[r²SCAN] amorphous In-Zn-O with In:Zn = 5:1, In atom (bonded to 4 O; 3.74 Å from the defect) at an O vacancy holding one H (charge -1; as H on metal; the missing O was bonded to 3 In; nearest metals In at 1.9 Å, In at 2.0 Å, In at 3.4 Å, In at 3.5 Å and Zn at 3.5 Å) (remark: such values missed their lab check, which had only other elements; a learned potential made the glass; it may ionize in a larger cell; metals trap two of the electrons, and in HSE06 such forms are almost never as stable as charge +1): quadrupole coupling constant C_Q of ¹¹⁵In = 300 MHz, asymmetry parameter η of the electric field gradient tensor = 0.52